| compound | space group | method | average volume of thulium atoms by Bader partitioning [Å3] | average volume of nickel atoms by Bader partitioning [Å3] | average volume of gallium atoms by Bader partitioning [Å3] |
|---|---|---|---|---|---|
| Tm3Ni6Ga2 | Im-3m | r²SCAN | 16.9 | 13.8 | 16.6 |